Computed values

formula, system, theory, remark, result
"freestanding (101)-oriented Hf0.5Zr0.5O2 thin film 12 cation layers thick, cut from the ferroelectric orthorhombic Pca2_1 phase", "polar axis c, Hf and Zr in alternate planes, with 1 × (OH⁻ added on the positive face and H⁺ added on the negative face) per 37 Å² cell", r2SCAN+rVV10, not checked against measurements, "deviation of the cation interplanar spacing d_7,8 from its bulk value (planes indexed from the surface with positive polarization charge) -0.4 %; deviation of the cation interplanar spacing d_8,9 from its bulk value (planes indexed from the surface with positive polarization charge) 0.7 %; deviation of the cation interplanar spacing d_9,10 from its bulk value (planes indexed from the surface with positive polarization charge) -1.5 %; deviation of the cation interplanar spacing d_10,11 from its bulk value (planes indexed from the surface with positive polarization charge) 4.9 %; deviation of the cation interplanar spacing d_11,12 from its bulk value (planes indexed from the surface with positive polarization charge) -10.4 %"
"freestanding (011)-oriented ZrO2 thin film 8 cation layers thick, cut from the ferroelectric orthorhombic Pca2_1 phase", "polar axis c, at +3% biaxial strain, bare, faces named by its polarization as cut", r2SCAN+rVV10, "this method missed its lab check; the film left that phase as it relaxed, and what it became depends on the search", "deviation of the cation interplanar spacing d_7,8 from its bulk value (planes indexed from the surface with positive polarization charge) -41.3 %"
"freestanding (011)-oriented HfO2 thin film 8 cation layers thick, cut from the ferroelectric orthorhombic Pca2_1 phase", "polar axis c, at +3% biaxial strain, bare, faces named by its polarization as cut", r2SCAN+rVV10, "this method missed its lab check; the film left that phase as it relaxed, and what it became depends on the search", "deviation of the cation interplanar spacing d_7,8 from its bulk value (planes indexed from the surface with positive polarization charge) -40.5 %"